Computed values

compound, space group, theory, shortest Ag–neighbor distance in the first coordination shell [Å], distance from Ag to its farthest first-shell neighbor [Å]
Mo16AgAu, No. 12, r2SCAN, 2.813, 3.173
Ag3LaGa2O6, No. 12, HSE06, 2.076, 2.081
Ag3Cl5, No. 12, r2SCAN, 2.458, 2.576
MnAg2, C2/m, PBEsol, 2.774, 2.902